* K3Lu3SeS5 (P31m): PET-MAD-S 1.6 (machine-learned potential) incompressibility 46 GPa
* Y₂Sc₂Si₂N (I4/mmm): HISS electronic density of states near the Fermi level (within about 0.2 eV) 0.515 states/eV per atom
* ordered GaP₀.₂₅As₀.₅Sb₀.₂₅ (P4̄m2): DFT (LDA) incompressibility 74 GPa
* SrYAgSe₃ (Cmcm): PET-MAD-S 1.6 (machine-learned potential) formation energy -1.8 eV/atom
* Hf₃ZrN₃ (R3m): DFT-r2SCAN cell parameter a 3.204 Å, cell length c 31.65 Å, theoretical density 11.84 g/cm3, mean distance to the closest neighbouring atom 2.258 Å
* zinc zirconate (R3̄): DFT-PBEsol calculated band gap 3.9 eV
* SnPbSi₂O₈ (Cmm2): DFT-PBEsol (remark: without LO-TO splitting) top zone-centre optical mode 814 cm⁻¹
* V2Ru5Ir (Amm2): DFT-PBEsol calculated band gap 0.0 eV